DFT results

formula  case  functional  remark  result
MoOCl4 + Si2Cl6 → MoO(SiCl3)Cl3 + SiCl4 (silylation, gas phase)  -  ωB97M-V//ωB97X-D3(BJ)  not checked against measurements  reaction enthalpy at 298 K -68.7 kJ/mol; Gibbs energy of reaction at 100 °C and 1 bar -68.3 kJ/mol; Gibbs energy of reaction at 200 °C and 1 bar -68.5 kJ/mol; Gibbs energy of reaction at 300 °C and 1 bar -68.9 kJ/mol; Gibbs energy of reaction at 400 °C and 1 bar -69.3 kJ/mol
the gas-phase reaction ZnCl(NHtBu) → ZnCl(NH2) + Me2C=CH2  -  CCSD(T)//PBE0-D3(BJ)  not checked against measurements  reaction enthalpy at 298 K 69.9 kJ/mol
gas-phase reaction BH2N(C(CH3)(NCH3))(CH3) → BHN(C(CH3)(NCH3))(CH3) + H  -  optB88-vdW//PBE0-D3(BJ)  not checked against measurements  reaction enthalpy at 298 K 354.4 kJ/mol
HfF4 + Si2H6 → Hf(SiH3)F3 + SiH3F (silylation, gas phase)  -  PBE0-D3(BJ)//ωB97X-D3(BJ)  not checked against measurements  reaction enthalpy at 298 K 97.1 kJ/mol
the gas-phase reaction Si(CH3)3(N(CH3)2) + SiH3NHSiH3 → Si(CH3)3(N(SiH3)2) + HN(CH3)2  second reactant: a molecular model of an imide bridge; surface modeled: silicon nitride  PBE0-D3(BJ)//ωB97X-D3(BJ)  not checked against measurements  reaction enthalpy at 298 K -21.0 kJ/mol
gas-phase reaction SiMe3(OMe) + NH3 → SiMe2(NH2)(OMe) + CH4  -  ωB97M(2)//PBE0-D3(BJ)  -  reaction enthalpy at 298 K -67.7 kJ/mol
the gas-phase insertion BCl3 + SiH2 → BCl2SiH2Cl  -  CCSD(T)//ωB97X-D3(BJ)  -  reaction enthalpy at 298 K -223.1 kJ/mol
gas-phase reaction ZnMe(NEt2) → ZnHMe + EtN=CHMe  -  ωB97M-V//PBE0-D3(BJ)  not checked against measurements  reaction enthalpy at 298 K 91.0 kJ/mol; Gibbs energy of reaction at 298 K and 1 bar 44 kJ/mol; Gibbs energy of reaction at 500 K and 1 bar 9 kJ/mol; Gibbs energy of reaction at 700 K and 1 bar -26 kJ/mol
the gas-phase abstraction IrH(CO)4 + OH → Ir(CO)4 + H2O  -  PW6B95-D3(BJ)//ωB97X-D3(BJ)  the same calculation in ωB97M-V missed its lab check on transition metals' reaction enthalpies; strong spin-orbit coupling is left out  reaction enthalpy at 298 K -192.8 kJ/mol
gas-phase reaction C6H5NH2 + Si(NH2)4 → NH3 + Si(NH2)3(NHC6H5)  second reactant: a molecular model of an amino group; surface modeled: silicon nitride  PW6B95-D3(BJ)//ωB97X-D3(BJ)  not checked against measurements  reaction enthalpy at 298 K -4.2 kJ/mol
reaction of NbCl5 with CH3OH to form Nb(CH3O)Cl4 and HCl in the gas phase  -  r2SCAN-D4//ωB97X-D3(BJ)  the same calculation in ωB97M-V missed its lab check on transition metals' reaction enthalpies  reaction enthalpy at 298 K -38.7 kJ/mol
gas-phase reaction CH2CCHC(CH2)OH → CH2C(OH)CHCCH + H  -  ωB97M(2)//PBE0-D3(BJ)  not checked against measurements  reaction enthalpy at 298 K 347.5 kJ/mol
gas-phase silylation Ir(EtCp)(chd) + SiH4 → Ir(SiH3)(chd) + EtCpH  EtCpH: 1-ethylcyclopentadiene, chd: 1,3-cyclohexadiene  PBE0-D3(BJ)//ωB97X-D3(BJ)  not checked against measurements  reaction enthalpy at 298 K 202.3 kJ/mol
the gas-phase reaction MoCl5 + Si(OH)(NH2)3 → Mo(OSi(NH2)3)Cl4 + HCl  second reactant: a molecular model of a silanol on nitride; surface modeled: silicon nitride  PBE0-D3(BJ)//ωB97X-D3(BJ)  not checked against measurements  reaction enthalpy at 298 K -59.5 kJ/mol
the gas-phase abstraction Pt(CH3)2(cod) + CH3 → Pt(cyclo[CH2CH2CHCHCH2CHCHCH])(CH3)2 + CH4  cod: 1,5-cyclooctadiene  ωB97M-V//ωB97X-D3(BJ)  this method missed its lab check on transition metals' reaction enthalpies  reaction enthalpy at 298 K -65.0 kJ/mol; Gibbs energy of reaction at 100 °C and 1 bar -67.4 kJ/mol; Gibbs energy of reaction at 200 °C and 1 bar -67.8 kJ/mol; Gibbs energy of reaction at 300 °C and 1 bar -68.2 kJ/mol; Gibbs energy of reaction at 400 °C and 1 bar -68.5 kJ/mol
the gas-phase reaction Hf(MeCp)(NMe2)3 → Hf(MeCp)H(NMe2)2 + MeN=CH2  -  ωB97M-V//PBE0-D3(BJ)  not checked against measurements  reaction enthalpy at 298 K 177.4 kJ/mol; Gibbs energy of reaction at 298 K and 1 bar 127 kJ/mol; Gibbs energy of reaction at 500 K and 1 bar 91 kJ/mol; Gibbs energy of reaction at 700 K and 1 bar 54 kJ/mol
the gas-phase reaction Hf(NMe2)3(OiPr) → HfH(NMe2)3 + Me2CO  -  CCSD(T)//PBE0-D3(BJ)  not checked against measurements  reaction enthalpy at 298 K 227.2 kJ/mol
the gas-phase reaction SiBr3Cl → SiBr3 + Cl  -  PBE0-D3(BJ)  not checked against measurements  reaction enthalpy at 298 K 426.0 kJ/mol; reaction entropy at 298 K and 1 bar 142 J/(mol K)
oxo-transfer reaction VOCl3 + CO → VCl3 + CO2 in the gas phase  -  CCSD(T)//ωB97X-D3(BJ)  the same calculation in ωB97M-V missed its lab check on transition metals' reaction enthalpies  reaction enthalpy at 298 K 34.6 kJ/mol
gas-phase reaction V(NHMe)4 → VH(NHMe)3 + HN=CH2  -  ωB97M(2)//PBE0-D3(BJ)  not checked against measurements  reaction enthalpy at 298 K 204.5 kJ/mol
gas-phase reaction CH3CH2C(O)CHCHCCH → CHCCHCHCO + C2H5  -  ωB97M-V//PBE0-D3(BJ)  -  reaction enthalpy at 298 K 314.3 kJ/mol
gas-phase reaction Cu(hfac)2 → Cu(CF3C(O)CHCO)(hfac) + CF3  hfac: hexafluoroacetylacetonate  r2SCAN-D4//PBE0-D3(BJ)  not checked against measurements  reaction enthalpy at 298 K 306.0 kJ/mol
the gas-phase reaction PH2(NHtBu) → PH + tBuNH2  -  ωB97M-V//PBE0-D3(BJ)  not checked against measurements  reaction enthalpy at 298 K 212.8 kJ/mol; Gibbs energy of reaction at 298 K and 1 bar 168 kJ/mol; Gibbs energy of reaction at 500 K and 1 bar 137 kJ/mol; Gibbs energy of reaction at 700 K and 1 bar 106 kJ/mol
the gas-phase reaction Lu(NEtMe)3 → LuH(NEtMe)2 + MeN=CHMe  -  r2SCAN-D4//PBE0-D3(BJ)  not checked against measurements  reaction enthalpy at 298 K 184.6 kJ/mol